Computed values

MACE-MPA-0 (machine-learned potential) gives the (010) surface of ScMoB2 (Amm2) (9.7 Å film) an E_surf of 2.91 J/m^2.